Simulation summary

electron-impact fragmentation of CoCl(CO)3 gas into the cation Co(CO)3⁺ and the atomic anion Cl⁻ | ωB97M-V//ωB97X-D3(BJ) (remark: not checked against measurements; a ground state's spin is unsure) | thermochemical threshold Eth(0 K): 6.91 eV
the gas-phase dissociative electron attachment e⁻ + VO(OiPr) → V(OiPr)⁻ + O | r2SCAN-D4//ωB97X-D3(BJ) (remark: not checked against measurements) | thermochemical threshold Eth(0 K): 5.96 eV
gas-phase dissociative ionization e⁻ + CMe4 → tBu⁺ + CH3 + 2 e⁻, parent molecule: neopentane | B2GP-PLYP-D3(BJ)//ωB97X-D3(BJ) (remark: this method's mean absolute error is over its lab check's limit) | thermochemical threshold Eth(0 K): 10.27 eV
gas-phase ion-pair formation e⁻ + HfEtCl2 → HfCl2⁻ + C2H5⁺ + e⁻ | B2GP-PLYP-D3(BJ)//ωB97X-D3(BJ) (remark: not checked against measurements) | thermochemical threshold Eth(0 K): 9.65 eV
gas-phase dissociative attachment (e + In(PH3) → PH3 + In⁻) | ωB97M-V//ωB97X-D3(BJ) (remark: not checked against measurements; an atom's spin-orbit lowering may be too small) | thermochemical threshold Eth(0 K): -0.23 eV
dissociative electron ionisation of an isolated WCl4Br molecule giving neutral WCl3Br, Cl⁺ and 2 outgoing electrons | ωB97M-V//ωB97X-D3(BJ) (remark: not checked against measurements) | thermochemical threshold Eth(0 K): 15.61 eV
gas-phase ion-pair formation e⁻ + i-C4H10 → iBu⁺ (rearranged) + H⁻ + e⁻, parent molecule: isobutane | r2SCAN-D4//ωB97X-D3(BJ) (remark: not checked against measurements) | thermochemical threshold Eth(0 K): 9.88 eV
gas-phase dissociative ionization e⁻ + SiH2(OEt) → SiH2 + OEt⁺ (rearranged) + 2 e⁻ | B2GP-PLYP-D3(BJ)//ωB97X-D3(BJ) (remark: not checked against measurements) | thermochemical threshold Eth(0 K): 10.09 eV
CuF⁺ formation from gas-phase CuF2 (e⁻ + CuF2 → CuF⁺ + F + 2e⁻) | r2SCAN-D4//ωB97X-D3(BJ) (remark: not checked against measurements) | thermochemical threshold Eth(0 K): 14.30 eV
reaction Hf(SiH3)Cl3(g) + e⁻ → HfCl3(g) + SiH3⁻(g) | CCSD(T)//ωB97X-D3(BJ) (remark: not checked against measurements) | thermochemical threshold Eth(0 K): 1.27 eV
OH⁺ + VO(OH) + 2e⁻ fragmentation channel of gas-phase VO(OH)2 under electron impact | ωB97M-V//ωB97X-D3(BJ) (remark: not checked against measurements; unsure, as CCSD(T) disagrees) | thermochemical threshold Eth(0 K): 17.54 eV
the gas-phase dissociative ionization e⁻ + GeH2Et → GeHEt⁺ + H + 2 e⁻ | CCSD(T)//ωB97X-D3(BJ) (remark: not checked against measurements) | thermochemical threshold Eth(0 K): 10.66 eV
dissociative electron ionisation of an isolated TiOI2 molecule giving neutral TiOI, I⁺ and 2 outgoing electrons | ωB97M-V//ωB97X-D3(BJ) (remark: not checked against measurements; unsure, as CCSD(T) disagrees; includes a large, rough spin-orbit shift) | thermochemical threshold Eth(0 K): 13.04 eV
gas-phase dissociative ionization e⁻ + TaF4(SMe) → TaF3(SMe) + F⁺ + 2 e⁻ | ωB97M-V//ωB97X-D3(BJ) (remark: not checked against measurements) | thermochemical threshold Eth(0 K): 23.34 eV
gas-phase dissociative electron attachment e⁻ + Ge(NMe2) → Ge⁻ + NMe2 | r2SCAN-D4//ωB97X-D3(BJ) (remark: not checked against measurements) | thermochemical threshold Eth(0 K): 1.69 eV
gas-phase dissociative ionization e⁻ + TaF5(thf) → TaF4(thf) + F⁺ + 2 e⁻, thf: tetrahydrofuran | ωB97M-V//ωB97X-D3(BJ) (remark: not checked against measurements) | thermochemical threshold Eth(0 K): 23.75 eV